PET-OMAD-S (machine-learned potential) gives ordered Al0.5Ga0.5N (#156) a volume per atom of 10.9 Å³ per atom.

DFT-PBE gives ordered Ga0.5Al0.5As (#156) (ε_biax = +3.6% in the (0001) plane, all other strains zero) a me* of 0.03 m₀.

r2SCAN+D3(BJ) predicts that Mg2GeSnO6 (Cc) (+1.5% biaxial strain in the (100) plane, other dimensions held) has a direction-averaged hole mass mh (harmonic mean) of 5.267 m₀.

DFT-r2SCAN gives Mo4TaTi (#10) (-0.75% (001) biaxial strain) a first-shell Ti bond distance (max.) of 3.148 Å and a perpendicular strain ε⊥ along the (001) normal of 0.802 %.